First-principles data

Q: What does HISS give for Pd3Si (space group Pm-3m)?
A: The elastic tensor component C44 is 85.94 GPa, the isotropic Poisson ratio (VRH) is 0.339, the polycrystalline longitudinal sound velocity is 5.340 km s⁻¹, the v_t (polycrystal) is 2.636 km s⁻¹ and the Debye temperature from elastic wave velocities is 365.4 K.

Q: What does PBEsol give for CdAg2GeSe4 (space group #82)?
A: The elastic tensor component C44 is 19.77 GPa, the Γ-point frequency of the computational cell's topmost phonon branch is 250.8 cm⁻¹, the isotropic Poisson ratio (VRH) is 0.380, the polycrystalline longitudinal sound velocity is 3.614 km s⁻¹, the v_t (polycrystal) is 1.593 km s⁻¹ and the Debye temperature from elastic wave velocities is 181.4 K.

Task: estimate the PBEsol result for YRhTe (space group F-43m).
Answer: elastic tensor component C44 48.29 GPa, isotropic Poisson ratio (VRH) 0.301, polycrystalline longitudinal sound velocity 4.754 km s⁻¹, v_t (polycrystal) 2.537 km s⁻¹ and Debye temperature from elastic wave velocities 299.5 K

Task: estimate the PET-OMat-S (machine-learned potential) result for Ag2HgSiS4 (space group I-42m).
Answer: elastic tensor component C44 23.10 GPa, isotropic Poisson ratio (VRH) 0.346, polycrystalline longitudinal sound velocity 3.939 km s⁻¹, v_t (polycrystal) 1.909 km s⁻¹ and Debye temperature from elastic wave velocities 224.6 K

Task: estimate the PET-OMat-S (machine-learned potential) result for Rh2CaBaGe2 (space group #99).
Answer: elastic tensor component C44 24.62 GPa, isotropic Poisson ratio (VRH) 0.223, polycrystalline longitudinal sound velocity 3.759 km s⁻¹, v_t (polycrystal) 2.243 km s⁻¹ and Debye temperature from elastic wave velocities 254.3 K

Q: What does MACE-MPA-0+D3(BJ) (machine-learned potential) give for ZnScPO (space group #166)?
A: The elastic tensor component C44 is 53.57 GPa, the isotropic Poisson ratio (VRH) is 0.305, the polycrystalline longitudinal sound velocity is 6.519 km s⁻¹, the v_t (polycrystal) is 3.451 km s⁻¹ and the Debye temperature from elastic wave velocities is 471.8 K.

Q: What does PET-OMAD-S (machine-learned potential) give for AlGaIn3N5 (space group #160)?
A: The elastic tensor component C44 is 51.72 GPa, the isotropic Poisson ratio (VRH) is 0.313, the Vickers hardness (empirical model) is 9.612 GPa, the polycrystalline longitudinal sound velocity is 6.127 km s⁻¹, the v_t (polycrystal) is 3.199 km s⁻¹ and the Debye temperature from elastic wave velocities is 445.9 K.

Q: What does EAM (force field) give for Al3Pt4W (space group #123) (remark: doubtful: it relaxed to a cell whose proportions differ from the given one's by over 8%)?
A: The elastic tensor component C44 is 60.66 GPa, the isotropic Poisson ratio (VRH) is 0.378, the polycrystalline longitudinal sound velocity is 4.179 km s⁻¹, the v_t (polycrystal) is 1.849 km s⁻¹ and the Debye temperature from elastic wave velocities is 249.6 K.

Task: estimate the PET-OMat-S (machine-learned potential) result for HgPtF6 (space group #148).
Answer: elastic tensor component C44 19.46 GPa, isotropic Poisson ratio (VRH) 0.311, polycrystalline longitudinal sound velocity 2.403 km s⁻¹, v_t (polycrystal) 1.259 km s⁻¹ and Debye temperature from elastic wave velocities 168.9 K

Q: What does PET-MAD-S 1.6+D3(BJ) (machine-learned potential) give for AlLiS2 (space group #115)?
A: The elastic tensor component C44 is 28.06 GPa, the isotropic Poisson ratio (VRH) is 0.290, the polycrystalline longitudinal sound velocity is 6.457 km s⁻¹, the v_t (polycrystal) is 3.512 km s⁻¹ and the Debye temperature from elastic wave velocities is 435.4 K.

Task: estimate the PET-OMAD-S (machine-learned potential) result for AlGa2InAs4 (space group #82).
Answer: elastic tensor component C44 42.20 GPa, isotropic Poisson ratio (VRH) 0.278, Vickers hardness (empirical model) 4.835 GPa, polycrystalline longitudinal sound velocity 4.553 km s⁻¹, v_t (polycrystal) 2.527 km s⁻¹ and Debye temperature from elastic wave velocities 290.3 K

Q: What does PET-OMat-S+D3(BJ) (machine-learned potential) give for ZnCd3STe3 (space group #160)?
A: The elastic tensor component C44 is 12.30 GPa, the isotropic Poisson ratio (VRH) is 0.352, the polycrystalline longitudinal sound velocity is 3.409 km s⁻¹, the v_t (polycrystal) is 1.629 km s⁻¹ and the Debye temperature from elastic wave velocities is 174.5 K.

Task: estimate the HSE06 result for GaCa3N3 (space group #123).
Answer: elastic tensor component C44 26.64 GPa, isotropic Poisson ratio (VRH) 0.277, polycrystalline longitudinal sound velocity 6.212 km s⁻¹, v_t (polycrystal) 3.453 km s⁻¹ and Debye temperature from elastic wave velocities 450.2 K

Q: What does PET-OMat-S (machine-learned potential) give for BaIn2Ga2 (space group I4/mmm)?
A: The elastic tensor component C44 is 25.63 GPa, the isotropic Poisson ratio (VRH) is 0.278, the polycrystalline longitudinal sound velocity is 3.279 km s⁻¹, the v_t (polycrystal) is 1.818 km s⁻¹ and the Debye temperature from elastic wave velocities is 201.1 K.

Task: estimate the PET-OMAD-S (machine-learned potential) result for ZrSiC2 (space group #186).
Answer: elastic tensor component C44 27.91 GPa, isotropic Poisson ratio (VRH) 0.348, polycrystalline longitudinal sound velocity 7.138 km s⁻¹, v_t (polycrystal) 3.450 km s⁻¹ and Debye temperature from elastic wave velocities 487.9 K

Task: estimate the PBEsol result for In2Pd (space group #225).
Answer: elastic tensor component C44 28.84 GPa, direction-averaged Drude plasma frequency 8.040 eV, ρ × λ (directional average) 9.124 10⁻¹⁶ Ω m², isotropic Poisson ratio (VRH) 0.363, polycrystalline longitudinal sound velocity 3.833 km s⁻¹ and v_t (polycrystal) 1.776 km s⁻¹